Computed values

According to r²SCAN, olivine-type Mn2SiS4 in Pnma has a root-mean-square displacement of Mn along one axis at 298 K of 0.112 Å, a root-mean-square displacement of Si along one axis at 298 K of 0.086 Å and a root-mean-square displacement of S along one axis at 298 K of 0.094 Å.